We ran dielectric-dependent range-separated hybrid r2SCAN on Sn on S's site in free-standing monolayer SnS (puckered) (remark: such values missed their lab check) and found that its (+1/0) donor level above the valence band is 1.04 eV, its donor ionization energy (+1/0) is 2.04 eV, its Fermi-level position of the +1/0 charge-state transition, with the vacuum level as zero is -4.63 eV, its acceptor ionization energy (0/-1) is 1.83 eV, its (0/-1) acceptor level below the conduction band is 1.26 eV and its Fermi-level position of the 0/-1 charge-state transition, with the vacuum level as zero is -3.85 eV.